Simulation summary

## SiGe (P3m1)
GFN1-xTB (tight binding) results
V/N: 23 Å³/atom

## LiCuGa2Se4 (I-42m)
WC results
hole effective mass (harmonic mean over directions): 0.287 mₑ

## trigonal Be3CdZn2S6 (P3m1)
PET-OMat-S (machine-learned potential) results
V/N: 18 Å³/atom

## chalcopyrite zinc silicon diphosphide (I-42d), [100] axis strained uniaxially by -0.8%
HSE results
theoretical band gap: 2.1 eV
measured: unstrained ZnSiP2 (chalcopyrite, I-42d): band gap = 2.07 eV

## orthorhombic Y2HfN (Immm), cell parameters taken from Sc2HfN
v2-sregTM results
theoretical band gap: 0.0 eV

## monoclinic MgZnCdSe2Te (Cm)
GW (G₀W₀@PBEsol) results
theoretical band gap: 1.6 eV

## orthorhombic TaRh2Zn (Pmmm)
GGA-PBEsol results
V/N: 14 Å³/atom

## hexagonal AgCuS (copper silver sulfide) (P6_3/mmc)
HSE03 results
N(E) within ~0.2 eV of EF: 0.025 states/eV per atom